DFT results

The (11-20) surface plane of 2H-NiBaO₃ in No. 194 (5.6 Å thick film) was studied in r2SCAN, where its calculated smallest direct gap equals 1.561 eV.